YPt<sub>5</sub>P (P4/mmm, No. 123) | DFT (PBEsol) | Allen–Dynes logarithmic average frequency: 14.7 meV | λ<sub>ep</sub>⟨(ħω)²⟩: 84 meV²
SrRhAs (P2<sub>1</sub>3, No. 198) | DFT (PBEsol) | Allen–Dynes logarithmic average frequency: 11.6 meV | λ<sub>ep</sub>⟨(ħω)²⟩: 63 meV²
TiAl (titanium aluminide) (Cmcm, No. 63) | DFT (PBEsol) | Allen–Dynes logarithmic average frequency: 18.3 meV | clean-limit London penetration depth: 61 nm | coherence length ξ of the defect-free superconductor: 133 nm | superconducting gap variation over the Fermi surface: 41 % | λ<sub>ep</sub>⟨(ħω)²⟩: 274 meV²
La<sub>2</sub>AcTl (P4/mmm, No. 123) | DFT (PBEsol) | Allen–Dynes logarithmic average frequency: 6.5 meV | clean-limit London penetration depth: 77 nm | coherence length ξ of the defect-free superconductor: 17 nm | superconducting gap variation over the Fermi surface: 23 % | λ<sub>ep</sub>⟨(ħω)²⟩: 87 meV²
L12 ZrIr<sub>3</sub> | DFT (PBEsol) | Allen–Dynes logarithmic average frequency: 15.9 meV | clean-limit London penetration depth: 37 nm | coherence length ξ of the defect-free superconductor: 1939 nm | λ<sub>ep</sub>⟨(ħω)²⟩: 122 meV²
NaCaC2 (Imm2) | DFT (PBEsol) | Allen–Dynes logarithmic average frequency: 24.9 meV | λ<sub>ep</sub>⟨(ħω)²⟩: 476 meV²
AcNi (P6<sub>3</sub>/mmc, No. 194) | DFT (PBEsol) | Allen–Dynes logarithmic average frequency: 7.9 meV | clean-limit London penetration depth: 69 nm | coherence length ξ of the defect-free superconductor: 634 nm | λ<sub>ep</sub>⟨(ħω)²⟩: 65 meV²
YZr<sub>2</sub> (P6/mmm, No. 191) | DFT (PBEsol) | Allen–Dynes logarithmic average frequency: 13.8 meV | clean-limit London penetration depth: 73 nm | coherence length ξ of the defect-free superconductor: 82 nm | superconducting gap variation over the Fermi surface: 77 % | λ<sub>ep</sub>⟨(ħω)²⟩: 145 meV²
LiMg2Tl (Fm-3m) | DFT (PBEsol) | Allen–Dynes logarithmic average frequency: 6.5 meV | clean-limit London penetration depth: 54 nm | coherence length ξ of the defect-free superconductor: 1061 nm | λ<sub>ep</sub>⟨(ħω)²⟩: 106 meV²
NaRaAu (Cmcm, No. 63) | DFT (PBEsol) | Allen–Dynes logarithmic average frequency: 6.3 meV | λ<sub>ep</sub>⟨(ħω)²⟩: 19 meV²
CuAl<sub>4</sub> (P4/mcc, No. 124) | DFT (PBEsol) | Allen–Dynes logarithmic average frequency: 12.6 meV | clean-limit London penetration depth: 29 nm | coherence length ξ of the defect-free superconductor: 308 nm | superconducting gap variation over the Fermi surface: 37 % | λ<sub>ep</sub>⟨(ħω)²⟩: 277 meV²
K<sub>2</sub>LiPb<sub>6</sub> (P-3m1, No. 164) | DFT (PBEsol) | Allen–Dynes logarithmic average frequency: 5.7 meV | clean-limit London penetration depth: 70 nm | coherence length ξ of the defect-free superconductor: 848 nm | λ<sub>ep</sub>⟨(ħω)²⟩: 37 meV²
CaLaAl2Si2 (P-6m2) | DFT (PBEsol) | Allen–Dynes logarithmic average frequency: 12.5 meV | clean-limit London penetration depth: 75 nm | coherence length ξ of the defect-free superconductor: 82 nm | superconducting gap variation over the Fermi surface: 55 % | λ<sub>ep</sub>⟨(ħω)²⟩: 246 meV²
La4Lu (Immm) | DFT (PBEsol) | Allen–Dynes logarithmic average frequency: 7.0 meV | clean-limit London penetration depth: 79 nm | coherence length ξ of the defect-free superconductor: 20 nm | superconducting gap variation over the Fermi surface: 20 % | λ<sub>ep</sub>⟨(ħω)²⟩: 79 meV²
BaIrSb (P2<sub>1</sub>3, No. 198) | DFT (PBEsol) | Allen–Dynes logarithmic average frequency: 8.7 meV | λ<sub>ep</sub>⟨(ħω)²⟩: 30 meV²
Ti3N2H (R3m) | DFT (PBEsol) | Allen–Dynes logarithmic average frequency: 39.6 meV | clean-limit London penetration depth: 51 nm | coherence length ξ of the defect-free superconductor: 344 nm | superconducting gap variation over the Fermi surface: 44 % | λ<sub>ep</sub>⟨(ħω)²⟩: 1137 meV²
La2NiPt (Amm2) | DFT (PBEsol) | Allen–Dynes logarithmic average frequency: 8.4 meV | clean-limit London penetration depth: 49 nm | coherence length ξ of the defect-free superconductor: 873 nm | λ<sub>ep</sub>⟨(ħω)²⟩: 49 meV²
Ti<sub>2</sub>CN (I4<sub>1</sub>/amd, No. 141) | DFT (PBEsol) | Allen–Dynes logarithmic average frequency: 45.1 meV | clean-limit London penetration depth: 42 nm | coherence length ξ of the defect-free superconductor: 854 nm | λ<sub>ep</sub>⟨(ħω)²⟩: 1135 meV²
PdPtAl2 (Fm-3m) | DFT (PBEsol) | Allen–Dynes logarithmic average frequency: 9.9 meV | clean-limit London penetration depth: 32 nm | coherence length ξ of the defect-free superconductor: 369 nm | superconducting gap variation over the Fermi surface: 99 % | λ<sub>ep</sub>⟨(ħω)²⟩: 139 meV²
LiPbSn<sub>2</sub> (P4/mmm, No. 123) | DFT (PBEsol) | Allen–Dynes logarithmic average frequency: 7.4 meV | clean-limit London penetration depth: 35 nm | coherence length ξ of the defect-free superconductor: 274 nm | superconducting gap variation over the Fermi surface: 39 % | λ<sub>ep</sub>⟨(ħω)²⟩: 79 meV²
LiPdBe<sub>2</sub> (Fm-3m, No. 225) | DFT (PBEsol) | Allen–Dynes logarithmic average frequency: 20.3 meV | clean-limit London penetration depth: 29 nm | coherence length ξ of the defect-free superconductor: 234 nm | superconducting gap variation over the Fermi surface: 39 % | λ<sub>ep</sub>⟨(ħω)²⟩: 627 meV²
ScAu<sub>2</sub>Al (Fm-3m, No. 225) | r2SCAN meta-GGA | Allen–Dynes logarithmic average frequency: 4.6 meV | clean-limit London penetration depth (r2SCAN): 49 nm | ξ<sub>clean</sub> (r²SCAN): 72 nm | relative spread of the superconducting gap Δ<sub>k</sub> across the Fermi surface in r2SCAN: 44 % | r2SCAN product λ⟨ω²⟩ of EPC constant and mean square phonon frequency: 124 meV²
Zr<sub>2</sub>TcAg (Fm-3m, No. 225) | DFT (PBEsol) | Allen–Dynes logarithmic average frequency: 14.5 meV | clean-limit London penetration depth: 47 nm | coherence length ξ of the defect-free superconductor: 445 nm | superconducting gap variation over the Fermi surface: 62 % | λ<sub>ep</sub>⟨(ħω)²⟩: 139 meV²
BaSr<sub>2</sub>Au (R-3m, No. 166) | DFT (PBEsol) | Allen–Dynes logarithmic average frequency: 5.0 meV | λ<sub>ep</sub>⟨(ħω)²⟩: 16 meV²
Zr<sub>4</sub>BSe<sub>3</sub> (R3m, No. 160) | DFT (PBEsol) | Allen–Dynes logarithmic average frequency: 20.4 meV | clean-limit London penetration depth: 77 nm | coherence length ξ of the defect-free superconductor: 1569 nm | λ<sub>ep</sub>⟨(ħω)²⟩: 308 meV²
AuTl2 (I4/mcm) | DFT (PBEsol) | Allen–Dynes logarithmic average frequency: 4.2 meV | clean-limit London penetration depth: 48 nm | coherence length ξ of the defect-free superconductor: 314 nm | superconducting gap variation over the Fermi surface: 19 % | λ<sub>ep</sub>⟨(ħω)²⟩: 26 meV²
NbS (niobium monosulfide) (I4<sub>1</sub>md, No. 109) | DFT (PBEsol) | Allen–Dynes logarithmic average frequency: 22.7 meV | clean-limit London penetration depth: 51 nm | coherence length ξ of the defect-free superconductor: 78 nm | superconducting gap variation over the Fermi surface: 72 % | λ<sub>ep</sub>⟨(ħω)²⟩: 488 meV²
Y<sub>4</sub>SiAs<sub>2</sub>Br (I4/mmm, No. 139) | DFT (PBEsol) | Allen–Dynes logarithmic average frequency: 18.5 meV | λ<sub>ep</sub>⟨(ħω)²⟩: 99 meV²
LuPtAu (I4mm, No. 107) | DFT (PBEsol) | Allen–Dynes logarithmic average frequency: 8.2 meV | λ<sub>ep</sub>⟨(ħω)²⟩: 30 meV²
ErNb<sub>3</sub>C<sub>4</sub> (R-3m, No. 166) | DFT (PBEsol) | Allen–Dynes logarithmic average frequency: 29.1 meV | clean-limit London penetration depth: 58 nm | coherence length ξ of the defect-free superconductor: 18 nm | superconducting gap variation over the Fermi surface: 28 % | λ<sub>ep</sub>⟨(ħω)²⟩: 1656 meV²
ZrNb<sub>3</sub>C<sub>4</sub> (P-3m1, No. 164) | DFT (PBEsol) | Allen–Dynes logarithmic average frequency: 33.1 meV | clean-limit London penetration depth: 78 nm | coherence length ξ of the defect-free superconductor: 14 nm | superconducting gap variation over the Fermi surface: 20 % | λ<sub>ep</sub>⟨(ħω)²⟩: 1753 meV²
Os<sub>2</sub>TiAl (Fm-3m, No. 225) | DFT (PBEsol) | Allen–Dynes logarithmic average frequency: 18.1 meV | λ<sub>ep</sub>⟨(ħω)²⟩: 170 meV²